DFT results

Q: What does B3LYP-D4/C-PCM give for the third intermediate in the aqueous cleavage of the Si-N bond of Si(NH2)3-NHSiH3 (a cluster model of silicon nitride) by HF (3 further explicit waters, etchant at 1 mol/L, associative path; at this point: adduct)?
A: The Si-N distance (bond to the leaving group) is 2.078 Å, the Si-F distance (new bond) is 1.714 Å and the angle between the new bond and the bond to the leaving group is 179 degrees.